When L21 CuAuZn₂ is calculated with GGA-PBE (remark: doubtful: the cell and its end members may not have kept one structure), the E_mix (ref. CuZn and AuZn, both Pm3̄m) is 3.378 meV per atom.